Simulation summary

Ti3PdPt2In2Al (Amm2) by r2SCAN → calculated band gap 0.00 eV
C14H8Cl2CuO4 (P21/c) by r2SCAN+rVV10 → calculated band gap 1.54 eV
La3SiN4F (Pnma) by HSE06 → calculated band gap 3.03 eV
BaCaMgP2 (Cmc21) by HSE06 → calculated band gap 1.38 eV